intermediate formed when H2O2 oxidizes the In-P bond of the InP model cluster In(OH)2(H2O)-PH2 in water, 6 further explicit waters, etchant at 1 mol/L, multistep oxidation; at this point: with the bond whole and a new group other than water on the metal; B3LYP-D4/C-PCM; In-P distance (bond to the leaving group): 2.536 Å